We ran HSE06 + SOC on holes in La3SbO7 [Cmcm] and found that its largest ratio of power factor to scattering time at 300 K is 8.2 ×10¹⁰ W/(m K² s), its largest ratio of power factor to scattering time at 600 K is 14 ×10¹⁰ W/(m K² s) and its largest ratio of power factor to scattering time at 900 K is 16 ×10¹⁰ W/(m K² s). We ran r2SCAN meta-GGA on Zr3NiN [Cmcm] and found that its ħω_p,a is 3.7 eV, its ω$_p$ (E ∥ b) is 3.4 eV and its c-axis plasma frequency is 2.8 eV.